{"compound": "m-zirconia", "system": "Co interstitial", "method": "r2SCAN meta-GGA", "distance from the Co atom to its nearest neighbour, O (charge +4) [Å]": 1.77, "distance from the Co atom to its nearest neighbour, O (charge +3) [Å]": 1.82, "distance from the Co atom to its nearest neighbour, O (charge +2) [Å]": 1.87, "distance from the Co atom to its nearest neighbour, O (charge 0) [Å]": 1.90, "distance from the Co atom to its nearest neighbour, O (charge -1) [Å]": 1.88}
{"compound": "MgAl2O4 spinel", "space_group": "Fd-3m", "system": "Co on Al's site", "method": "r2SCAN meta-GGA", "remark": "this charge state isn't settled", "distance from the Co atom to its nearest neighbour, O (charge +1) [Å]": 1.89, "displacement of the Co atom from the lattice site (charge +1) [Å]": 0.00, "distance from the Co atom to its nearest neighbour, O (charge 0) [Å]": 1.94, "displacement of the Co atom from the lattice site (charge 0) [Å]": 0.00, "distance from the Co atom to its nearest neighbour, O (charge -1) [Å]": 2.06, "displacement of the Co atom from the lattice site (charge -1) [Å]": 0.00}
{"compound": "alpha-alumina", "space_group": "R-3c, no. 167", "system": "Co incorporated on the Al sublattice", "method": "r2SCAN meta-GGA", "distance from the Co atom to its nearest neighbour, O (charge +2) [Å]": 1.83, "displacement of the Co atom from the lattice site (charge +2) [Å]": 0.08, "distance from the Co atom to its nearest neighbour, O (charge +1) [Å]": 1.86, "displacement of the Co atom from the lattice site (charge +1) [Å]": 0.07, "distance from the Co atom to its nearest neighbour, O (charge -1) [Å]": 1.96, "displacement of the Co atom from the lattice site (charge -1) [Å]": 0.11}
{"compound": "rutile (titanium dioxide)", "system": "Co interstitial", "method": "DD-RSH-CAM", "distance from the Co atom to its nearest neighbour, O (charge +4) [Å]": 1.78, "distance from the Co atom to its nearest neighbour, O (charge +3) [Å]": 1.80, "distance from the Co atom to its nearest neighbour, O (charge +2) [Å]": 1.88, "distance from the Co atom to its nearest neighbour, O (charge +1) [Å]": 1.90}
{"compound": "ordered Hf0.5Zr0.5O2", "space_group": "Cmmm, no. 65", "system": "Co incorporated on the Zr sublattice", "method": "r2SCAN meta-GGA", "remark": "this charge state isn't settled", "distance from the Co atom to its nearest neighbour, O (charge +3) [Å]": 1.85, "displacement of the Co atom from the lattice site (charge +3) [Å]": 0.00}